## Al₆Be₂Ru₃Sc [P6/mmm]
r2SCAN results
shear modulus: 103 GPa
Young's modulus: 252 GPa

## IrPtSe₂IF [P1̄]
rev-vdW-DF2 results
density: 7.79 g/cm³
states at Fermi level: 0.199 per eV per atom

## InNi₂Sc₂ [Cmmm]
PBEsol results
volume: 17.0 Å³/atom

## B₁₀O₉N₄ [Amm2]
r2SCAN results
computed least direct gap: 5.25 eV

## rhombohedral aluminium fluoride, ion: F, by: vacancy, directions: 3
a search for hops corrected in HSE06 (with a learned potential, which alone relaxed some or all structures) results
migration barrier for F by vacancies in all three directions, by HSE06: 0.62 eV

## Hf8Ti16TlC16S12 [P-6m2]
r2SCAN results
density: 6.33 g/cm³
energy above competing phases: 87 meV/atom
cohesive energy: 6.61 eV/atom
states at Fermi level: 0.42 per eV per atom

## Al₃Cu₂Y [P6/mmm]
r2SCAN results
computed band gap: 0.00 eV

## CuGeSbTe [P4̄2₁m], (111) slab
r2SCAN+rVV10 results
surface energy: 0.57 J/m2